SrBeSbH [P4/nmm]
functional: the study of doping limits (r2SCAN+rVV10, against HSE06's band edges)
E_F − E_V at the p-type doping limit: -0.31 eV
n-type doping limit below the conduction band minimum: 0.33 eV

Nb6InBi [Pm-3]
functional: r2SCAN+rVV10
calculated density: 9.73 g/cm3
formation energy with respect to competing phases: 21 meV atom⁻¹
cohesive energy of the solid: 5.79 eV atom⁻¹
density of states at the Fermi level: 1.36 per eV per atom